scalar-relativistic r2SCAN predicts that an isolated neutral Be–Cr atom pair (lowest electronic state found, interaction energy divided by the bare nuclear Coulomb repulsion) (remark: not checked against measurements) has a screening function (0.3 Å apart) of 0.195, a screening function (0.35 Å apart) of 0.155, a screening function (0.4 Å apart) of 0.126, a screening function (0.45 Å apart) of 0.105, a screening function (0.5 Å apart) of 0.0878 and a screening function (0.6 Å apart) of 0.0621.
PBEsol predicts that Au3 cluster adsorbed on clean TiC(100) (no reaction with the surface) (remark: the same calculation in r2SCAN+rVV10 missed its lab check) has an energy of the heaped or upright form less the flat-lying form of -0.40 eV.
LDA predicts that Nb/N co-substituted polar orthorhombic HfO2, Nb at 12.5% of the cation sublattice and N at 6.25% of the anion sublattice (no applied stress, one SQS realization with cell contents Hf28Nb4O60N4) has a mean static permittivity (at fixed strain) of 23.3, a static permittivity along the long axis a (at fixed strain) of 21.1, a static permittivity along b (at fixed strain) of 25.6 and a static permittivity along the polar axis c (at fixed strain) of 23.2.
RPBE//rev-vdW-DF2 gives the dissociation of SiI2N(C(CH3)(NCH(CH3)2))(CH(CH3)2)* into SiIN(C(CH3)(NCH(CH3)2))(CH(CH3)2)* and I* on Ni/Si-terminated NiSi(111) (remark: the saddle has no imaginary mode on a rigid slab; close to its periodic image, so may depend on the cell's size) an activation barrier from the adsorbed reactant of 0.10 eV.
PBE0-D3(BJ)//ωB97X-D3(BJ) predicts that the gas-phase dissociative ionization e⁻ + BEtCl → BEt + Cl⁺ + 2 e⁻ (remark: not checked against measurements) has a thermochemical threshold energy at 0 K of 17.39 eV.
r2SCAN + SOC + Boltzmann transport with a constant mean free path gives orthorhombic Cu7Cd4As (Pnnm, no. 58) (after r2SCAN structural relaxation, unit cell with c < a < b) (remark: not checked against measurements) a transverse orbital magnetoresistance Δρ/ρ (averaged over three axes, with field times mean free path at 100 T nm) of 7.1 %, a transverse orbital magnetoresistance Δρ/ρ (averaged over three axes, with field times mean free path at 1000 T nm) of 130 %, a longitudinal orbital magnetoresistance Δρ/ρ (averaged over three axes, with field times mean free path at 100 T nm) of 3.1 % and a longitudinal orbital magnetoresistance Δρ/ρ (averaged over three axes, with field times mean free path at 1000 T nm) of 36 %.
rev-vdW-DF2 predicts that cyclo[C(CH2CH3)CH2CH2CH2CH2] adsorbed on Mo(110) has a net Bader charge on the adsorbate of -0.45 e, a work function change on adsorption (one adsorbate per 1.12 nm²) of -1.12 eV and a highest harmonic wavenumber of the adsorbate of 3014 cm-1.
r2SCAN gives an O(i) center in hexagonal Zr (P6_3/mmc, no. 194) (most favorable position, O 6-fold coordinated by Zr) a Bader charge of O of -1.49 e and a Bader volume of O of 10.2 Å³.